DFT-PBEsol run on ScAl2InO6 (R3) finished: average high-frequency dielectric constant = 4.123, mean long-wavelength refractive index = 2.030, extraordinary minus ordinary refractive index = -0.071
DFT-PBE run on trigonal hafnium tin selenide HfSnSe4 (#164), H(i)^{0}, 24-atom cell, chemical potentials of the pure elements (remark: doubtful: it includes the strain energy of another functional's geometry) finished: formation enthalpy = 0.76 eV
DFT-PBEsol run on orthorhombic lutetium cobalt ruthenium boride Lu2Co5RuB4 (#65) finished: volume per atom = 10.7 A^3/atom
PBE+D3(BJ) run on Al2SeS (R3m), sheet, 1 layer finished: average nearest-neighbor distance = 2.384 Å, thickness t measured between outermost atomic centres = 4.820 Å, unit-cell parameter a = 3.638 Å